Within r2SCAN with hybrid band edges, amorphous Si0.8Al0.2O1.9 on Si (remark: a learned potential made the glass; this method failed its lab check) is found to have a conduction band offset (Si0.8Al0.2O1.9 relative to Si) of 2.781 eV and a valence band offset (barrier for holes) of 5.078 eV.

a V6C5(0001)/ZnTe(111)B stack was studied in r2SCAN+rVV10 with HSE06 band edges (remark: this method failed a lab check: a barrier's change between two metals on one substrate), where its electron barrier height equals 0.83 eV and its hole barrier height equals 1.21 eV.

a MnSi/Si(110) Schottky contact, with Al segregated at the interface was studied in r2SCAN with HSE06 band edges (remark: this method failed its lab check), where its electron barrier height equals 0.46 eV and its hole barrier height equals 0.66 eV.

V3Pd on AlGaAs2(001) was studied in r2SCAN with HSE06 band edges (remark: this method failed its lab check), where its electron barrier height equals 0.88 eV and its hole barrier height equals 0.86 eV.

Sc3In on GaN(10-10) was studied in r2SCAN with HSE06 band edges (remark: this method failed its lab check), where its electron barrier height equals 0.74 eV and its hole barrier height equals 2.41 eV.

Within r2SCAN with HSE06 band edges, a Lu3Si5/AlGaAs2(001) Schottky contact (remark: this method failed a lab check: a barrier's change between two contacts on one III–V crystal; this method failed a lab check: a barrier's change between two nitrides or other such compounds on Si or Ge) is found to have an electron barrier height of 0.39 eV and a hole barrier height of 1.35 eV.

R-3m PdCoO2(0001) on I41/amd LuPO4(110) was studied in r2SCAN+rVV10 with HSE06 band edges (remark: this method failed a lab check: a barrier's change between two metals on one substrate), where its electron barrier height equals 4.21 eV and its hole barrier height equals 4.08 eV.

a Ba/diamond(001) Schottky contact was studied in r2SCAN with HSE06 band edges (remark: this method failed its lab check), where its electron barrier height equals 4.16 eV and its hole barrier height equals 1.14 eV.

Within r²SCAN, In in place of Si at the interface of Ag(111) on Si(111) (1.95×10¹⁴ per cm²) (remark: another sort of site lies lower; a lone dopant may differ; an idealized interface; this method failed its lab check) is found to have an electron Schottky barrier height of 0.59 eV and a φB,p of 0.19 eV.

Within r2SCAN+rVV10 with HSE06 band edges, a PdCoO2(01-12)/SnSe(100) [Pnma] stack (remark: this method failed a lab check: a barrier's change between two metals on one substrate) is found to have an electron barrier height of 0.66 eV and a hole barrier height of 0.32 eV.

Within r²SCAN, W in place of Ti at the interface of TiC(111) on 4H-SiC(000-1) (3.05×10¹⁴ per cm²) (remark: the cell has a built-in field; an idealized interface; this method failed its lab check on Si and Ge) is found to have an electron Schottky barrier height of 0.54 eV and a φB,p of 2.06 eV.

Nb3Os on 4H-SiC(000-1) was studied in r2SCAN with HSE06 band edges (remark: this method failed its lab check), where its electron barrier height equals 0.75 eV and its hole barrier height equals 2.38 eV.